At the PBEsol+DMFT level, SrCuS2 [Cmcm] shows a largest screened d-shell local moment in the paramagnetic phase of 0.000 Bohr magnetons, a maximum short-time (τ = 0) d-shell moment of 0.480 Bohr magnetons and a quasi-particle mass in units of the bare band mass of 1.011.